Task: estimate the RPBE//r2SCAN+rVV10 result for the etch step (*O)2Si(OH)2 + H2O(g) → (*O)Si(OH)3 + *OH (H2O breaking the Si-O back bond, with a neighbouring group of the surface as the proton's relay) on amorphous SiO2 with an OH coverage of 4.1 nm⁻² (Si site, starting Si-O bonds (Å): 1.60, 1.63, 1.64, 1.64, cell 1.45 nm²) (remark: r2SCAN+rVV10 missed its lab check on barriers; a higher saddle may lie on the way; one patch of a glass that a learned potential made; one site of one small amorphous model; the surface is metastable, as it has a lower form).
Answer: activation energy from the adsorbed state 2.42 eV, relative energy of the transition state, with the separated reactants as zero 2.07 eV and barrier height for the reverse reaction 1.81 eV

Q: What does RPBE//r2SCAN+rVV10 give for the etch step (*Si)SiF3 + HCl(g) → *SiH + SiClF3(g) (HCl breaking the last Si-Si back bond; once the site has reacted with 2 F2) on slab of Si(111) whose top-layer atoms are each capped with one F (1.15 nm² supercell) (remark: r2SCAN+rVV10 missed its lab check on barriers; a lower path may exist; an adsorbed atom starts beneath the surface; other bonds change too)?
A: The activation energy from the adsorbed state is 1.83 eV, the transition-state energy minus the sum of the isolated reactant energies is 2.13 eV and the ΔE_overall (maximum of later-state minus earlier-state energy, incl. desorption) is 2.13 eV.